{"formula": "TiSnO4", "sg": "Pmn21", "case": "(100) surface, 6.2 Å film", "xc": "PBEsol", "surface energy [J/m²]": 1.42}
{"formula": "GeSiO4", "sg": "P21212", "case": "(010) surface, 9.4 Å film", "xc": "MS2", "remark": "doubtful: it includes the strain energy of another functional's geometry", "surface energy [J/m²]": 1.38}
{"formula": "MgO(001)", "sg": "Fm-3m", "case": "6.3 Å thick film", "xc": "r²SCAN", "surface energy [J/m²]": 1.10, "experimental value": "surface energy = 1.2 J/m² (rock-salt, (001) face)"}
{"formula": "GeS2(10-11)", "sg": "P3_221", "case": "8.0 Å thick film", "xc": "PBE", "surface energy [J/m²]": 0.42}
{"formula": "nantokite (CuCl)", "case": "(110) surface plane, 13.1 Å thick film", "xc": "PBEsol", "remark": "doubtful: the cells may differ in a second way, such as a distortion that only some of them made, so their differences needn't come from the stated change", "surface energy [J/m²]": -0.06}
{"formula": "AuInTe2(11-20)", "sg": "R3m", "case": "6.8 Å thick film", "xc": "PBE", "remark": "doubtful: it includes the strain energy of another functional's geometry", "surface energy [J/m²]": 0.22}
{"formula": "HfTa2Nb2C5(010)", "sg": "Cm", "case": "6.7 Å thick film", "xc": "PBEsol", "surface energy [J/m²]": 1.77}
{"formula": "ferroelectric LiTaO3(11-20)", "sg": "R3c", "case": "7.7 Å thick film", "xc": "PBE", "remark": "doubtful: it includes the strain energy of another functional's geometry", "surface energy [J/m²]": 1.31}
{"formula": "CsCl-type TaMo(110)", "case": "9.0 Å thick film", "xc": "PBEsol", "surface energy [J/m²]": 2.95}
{"formula": "TiO2(001)", "sg": "Pnma", "case": "13.5 Å thick film", "xc": "LDA+U", "remark": "doubtful: it includes the strain energy of another functional's geometry", "surface energy [J/m²]": 1.00, "experimental value": "TiO2 (rutile, P42/mnm): mean surface energy = 2.2 J/m² (calorimetry)"}
{"formula": "TiHfCN(11-20)", "sg": "R3m", "case": "9.4 Å thick film", "xc": "PBE", "remark": "doubtful: it includes the strain energy of another functional's geometry", "surface energy [J/m²]": 3.11}
{"formula": "BaAlSi", "sg": "P-6m2", "case": "(11-20) surface, 10.7 Å film", "xc": "PET-MAD-S 1.6 (machine-learned potential)", "surface energy [J/m²]": 0.87}
{"formula": "CaZrO3(11-20)", "sg": "P3m1", "case": "5.3 Å thick film", "xc": "LDA", "surface energy [J/m²]": 1.42}
{"formula": "RuFe2Ni", "sg": "P4/mmm", "case": "(110) surface, 8.4 Å film", "xc": "LDA (VWN)", "remark": "doubtful: it includes the strain energy of another functional's geometry", "surface energy [J/m²]": 2.55}
{"formula": "delta-Ni2Al3(0001)", "case": "9.8 Å thick film", "xc": "PBE", "surface energy [J/m²]": 1.68}
{"formula": "ZnTe(110)", "sg": "F-43m", "case": "19.3 Å thick film", "xc": "bond-order (force field)", "surface energy [J/m²]": 0.74, "experimental value": "surface energy = 0.56 J/m² ((110) face, fracture energy, fracture experiments)"}